| formula | case | functional | remark | Gibbs free energy of reaction at 25 °C [kJ mol⁻¹] |
|---|---|---|---|---|
| reaction HOCl + Ge(OH)2(GeH3)2 → HCl + Ge(OH)2(GeH3)(OGeH3) in aqueous solution | undissociated solutes at 1 mol L⁻¹ in pure water, no explicit solvent molecules | PBE0-D3(BJ)/SMD//B3LYP-D4 | checked against only a few measurements | -278.7 |